compound, symmetry, case, theory, mean density of states in a window of roughly ±0.4 eV centred on E_F [states/eV per atom]
Ba-Bi compound Ba2Bi, I4/mmm, -, LDA, 0.699
zirconium triselenide (ZrSe3), P21/m, "B_Se (site 3 of 3), 1-in-24 replacement", r²SCAN+D3(BJ), 0.139
Cu-In-Sn compound Cu8In3Sn, Cm, "V_Cu^{0} (site 1 of 4), 36 atoms/cell", PBEsol, 0.257
IrRuO4, P21/c, -, v2-sregTM, 0.563